Simulation summary

1. anatase-type ZrO2(110) (I4_1/amd), t_film = 5.7 Å: PW91 (remark: doubtful: it includes the strain energy of another functional's geometry) surface energy γ 1.31 J m⁻² [experiment: ZrO2 (monoclinic, P21/c): mean surface energy = 3.4 J/m² (surface enthalpy, anhydrous surface, averaged over facets, calorimetry on nanoparticles)]
2. CsCl-type NiAl(110), t_film = 10.2 Å: PBE surface energy γ 1.56 J m⁻²
3. monoclinic PtPdSi2(001) (P2_1/m), t_film = 12.1 Å: r2SCAN (remark: doubtful: it includes the strain energy of another functional's geometry) surface energy γ 1.69 J m⁻²
4. orthorhombic Co2PtAl(110) (Pmmm), t_film = 6.4 Å: SevenNet-l3i5 (machine-learned potential) surface energy γ 1.83 J m⁻²
5. AlSb (F-43m), (110) surface, 15.4 Å film: PET-MAD-S 1.6+D3(BJ) (machine-learned potential) surface energy γ 0.78 J m⁻²
6. SnS2 (I-42d), (110) surface, 7.8 Å film: WC surface energy γ 0.60 J m⁻²
7. monoclinic Sr2CN2Cl2(010) (C2/m), t_film = 6.3 Å: PET-OMat-S (machine-learned potential) surface energy γ 0.43 J m⁻²
8. rhombohedral ordered PbSe0.8Te0.2(11-20) (R-3m), t_film = 4.4 Å: LDA (remark: doubtful: it includes the strain energy of another functional's geometry) surface energy γ 0.34 J m⁻²
9. rock-salt RbBr(001) (Fm-3m), t_film = 6.8 Å: PET-MAD-S 1.6 (machine-learned potential) surface energy γ 0.13 J m⁻²
10. rhombohedral PtTe(10-11) (R-3m), t_film = 13.5 Å: PBE (remark: doubtful: it includes the strain energy of another functional's geometry) surface energy γ 0.69 J m⁻²
11. triclinic Li9Al4(110) (P-1), t_film = 4.3 Å: PET-OMAD-S (machine-learned potential) surface energy γ 0.80 J m⁻²
12. rhombohedral ordered AlP0.6As0.4(11-20) (R3m), t_film = 7.9 Å: MACE-MPA-0 (machine-learned potential) surface energy γ 0.73 J m⁻²
13. Cd2Zn2S3Te (P3m1), (11-20) surface, 4.0 Å film: r2SCAN (remark: doubtful: it includes the strain energy of another functional's geometry) surface energy γ 0.20 J m⁻²
14. RuNiSi2 (Pmn21), (100) surface, 9.0 Å film: PBEsol surface energy γ 2.29 J m⁻²
15. wurtzite GaAs (P63mc), (11-20) surface, 4.0 Å film: PET-OMat-S (machine-learned potential) surface energy γ 0.41 J m⁻² [experiment: GaAs (F-43m): surface energy = 0.76 J/m² ((110) face, fracture surface energy)]
16. tetragonal MoNi(110) (P4/mmm), t_film = 5.5 Å: SevenNet-l3i5 (machine-learned potential) surface energy γ 2.23 J m⁻²